Calculations on GeSi2O6 (C2) (+0.8% uniaxial strain along [100]) with DFT-LDA (remark: doubtful) yield a hole effective mass m_h* harmonically averaged over directions of 3.061 m_0.
With TPSS, we obtain for PbCdSe2 (P3m1, trigonal) a hole effective mass m_h* harmonically averaged over directions of 0.658 m_0.
Calculations on CsPt2Se3 (R-3m, rhombohedral) with BLYP yield a hole effective mass m_h* harmonically averaged over directions of 1.516 m_0.
Calculations on In2Ga2P3As (Pm, monoclinic) with r2SCAN meta-GGA yield a hole effective mass m_h* harmonically averaged over directions of 0.200 m_0.
With DFT (PBEsol), we obtain for a sheet of TiSSe (lattice parameters set to SnSSe values) a hole effective mass m_h* harmonically averaged over directions of 0.232 m_0.
Calculations on Cs3SbAsCl9 (P3m1, trigonal) with PBE+D3(BJ) yield a hole effective mass m_h* harmonically averaged over directions of 1.239 m_0.
Calculations on Ag6GeWS8 (Pm, monoclinic) with DFT (PBEsol) (remark: doubtful) yield a hole effective mass m_h* harmonically averaged over directions of 0.757 m_0.
With DFT (PBEsol), we obtain for Ga2AlP3 (P3m1, trigonal) a hole effective mass m_h* harmonically averaged over directions of 0.243 m_0, a Voigt–Reuss–Hill shear modulus of 50.37 GPa, a Hill Young's modulus E_H of 126.3 GPa, a single-crystal elastic constant C11 of 161.8 GPa and a single-crystal elastic constant C12 of 52.09 GPa.
Calculations on RbLiTa2O6 (Fm-3m, cubic) with AM05 (remark: doubtful) yield a hole effective mass m_h* harmonically averaged over directions of 1.486 m_0.
With DFT (PBEsol), we obtain for GaAl3As3Sb (Ima2) a hole effective mass m_h* harmonically averaged over directions of 0.181 m_0.
Calculations on GaB4N5 (R3m) with r2SCAN+rVV10 yield a hole effective mass m_h* harmonically averaged over directions of 0.880 m_0.
Calculations on SnGeSSe (Pmc21, orthorhombic) ((001)-plane biaxial strain: +1%) with rev-vdW-DF2 yield a hole effective mass m_h* harmonically averaged over directions of 0.357 m_0, a strain energy of 1.090 meV per atom and a direction-averaged in-plane stress σ_ip (positive for tension) of 0.799 GPa.